Calculated properties

crystal & symmetry & theory & result \\
\hline
Ba2BS6 & P21/c & r2SCAN+rVV10 shifted to the HSE06 gap & refractive index at 589 nm approximately along c* 2.27; n (λ = 589 nm, E at 8° to a) 2.29; RI at 589 nm (along b) 2.35 \\
Y2CoNiSi4 & Amm2 & r²SCAN & dip position in the reflection spectrum 690 nm; reflectance at the dip 43 % \\
Fe5Ni3 & Cmmm & r²SCAN & elastic stiffness C44 62.3 GPa; elastic stiffness C55 128 GPa; elastic stiffness C66 138 GPa \\
NaCuHfSe2S & Cmcm & r2SCAN + SOC & VB spin splitting 0.00 meV; valence-band spin-splitting constant 0.00 eV Å; magnitude of the conduction-band spin splitting 0.00 meV; spin-splitting coefficient αCB 0.00 eV Å \\